Calculations on V2CrNi (P4/mmm) with r²SCAN yield a ħω_p of 3.80 eV, a √⟨v_F²⟩ of 3.69 ×10⁵ m/s, a ρ_0λ product of 14.0 ×10⁻¹⁶ Ω m², a smallest principal plasma frequency of 3.39 eV, a max. plasma freq. of 4.51 eV and a figure of merit ρλ along the optimal transport axis of 10.0 ×10⁻¹⁶ Ω m².
Calculations on YAu2Ga2 (I4/mmm) with r²SCAN yield a ħω_p of 6.07 eV, a √⟨v_F²⟩ of 8.27 ×10⁵ m/s, a ρ_0λ product of 12.0 ×10⁻¹⁶ Ω m², a smallest principal plasma frequency of 5.78 eV, a max. plasma freq. of 6.61 eV and a figure of merit ρλ along the optimal transport axis of 10.3 ×10⁻¹⁶ Ω m².
With r²SCAN, we obtain for Sm3InN (Pm-3m) a ħω_p of 3.23 eV, a √⟨v_F²⟩ of 5.18 ×10⁵ m/s and a ρ_0λ product of 24.4 ×10⁻¹⁶ Ω m².
Calculations on NiCu3Al2 (Cmmm) with r²SCAN yield a ħω_p of 7.21 eV, a √⟨v_F²⟩ of 8.38 ×10⁵ m/s, a ρ_0λ product of 8.12 ×10⁻¹⁶ Ω m², a smallest principal plasma frequency of 6.94 eV, a max. plasma freq. of 7.46 eV and a figure of merit ρλ along the optimal transport axis of 7.90 ×10⁻¹⁶ Ω m².
With r²SCAN+rVV10, we obtain for Rb2CdGaSb2 (Ibam) a ħω_p of 2.45 eV, a √⟨v_F²⟩ of 8.61 ×10⁵ m/s, a ρ_0λ product of 70.8 ×10⁻¹⁶ Ω m², a smallest principal plasma frequency of 0.09 eV, a max. plasma freq. of 3.33 eV and a figure of merit ρλ along the optimal transport axis of 37.8 ×10⁻¹⁶ Ω m².
With r²SCAN, we obtain for ScNiRhPd (Pmmm) a ħω_p of 4.92 eV, a √⟨v_F²⟩ of 4.49 ×10⁵ m/s, a ρ_0λ product of 9.92 ×10⁻¹⁶ Ω m², a smallest principal plasma frequency of 4.73 eV, a max. plasma freq. of 5.12 eV and a figure of merit ρλ along the optimal transport axis of 9.22 ×10⁻¹⁶ Ω m².
Calculations on Ba3Au2Sb2 (C2/m) with r²SCAN+rVV10 yield a ħω_p of 2.54 eV, a √⟨v_F²⟩ of 4.05 ×10⁵ m/s, a ρ_0λ product of 36.6 ×10⁻¹⁶ Ω m², a smallest principal plasma frequency of 1.19 eV, a max. plasma freq. of 3.03 eV and a figure of merit ρλ along the optimal transport axis of 26.4 ×10⁻¹⁶ Ω m².
With r²SCAN, we obtain for Th2CH2 (P-3m1) a ħω_p of 3.55 eV, a √⟨v_F²⟩ of 5.85 ×10⁵ m/s, a ρ_0λ product of 23.3 ×10⁻¹⁶ Ω m², a smallest principal plasma frequency of 3.43 eV, a max. plasma freq. of 3.80 eV and a figure of merit ρλ along the optimal transport axis of 20.2 ×10⁻¹⁶ Ω m².